Computed values

Formula  Space group  System  Theory  Remark  Result
Sn2Cd3SeTe4  Cm  -  r2SCAN  -  hole mass (harmonic mean over directions) 0.580 m_e
PbAg2GeO4  I222  at 8 GPa  vdW-DF-C09  -  hole mass (harmonic mean over directions) 0.807 m_e
AlB2N3  Cm  -  r²SCAN+rVV10  doubtful  hole mass (harmonic mean over directions) 1.062 m_e
C8H10N14O4  P-1  (001) in-plane biaxial strain of +2%, no out-of-plane cell relaxation  r²SCAN+D3(BJ)  -  hole mass (harmonic mean over directions) 2.138 m_e; energy relative to the unstrained cell 0.784 meV/atom; mean in-plane stress, positive in tension 0.602 GPa